AM05 predicts that tetragonal MgMnSe$_2$ [P-4m2] has a m$_h$* (harmonic average over directions) of 0.413 m0 and a maximum local spin moment of 4.457 μB.